First-principles data

crystal & space group & system & method & result \\
\hline
Al$_3$NSb$_2$ & #156 & -3.6% biaxial strain in the (0001) plane & DFT-PBE & V/N 21.9 Å3/atom \\
Al2In2BiAs2Sb & Pmm2 & - & PET-OMAD-S (machine-learned potential) & bulk elastic modulus 50 GPa \\